Calculated properties

Within SOGGA11, Pb5Se7 (lead selenide) [C2/m, no. 12] is found to have a DOS within ~0.4 eV of EF of 0.413 states/eV per atom.